Calculated properties

With r2SCAN+rVV10, we obtain for rhombohedral Na2Co(CO3)2 in #148 a ρ of 3.33 g cm⁻³, a ΔE vs. competing phases of 5 meV per atom and a cohesive energy E_c of 5.30 eV atom⁻¹.
With r²SCAN, we obtain for hexagonal MnIr3 in #194 a heat of formation of -0.20 eV atom⁻¹.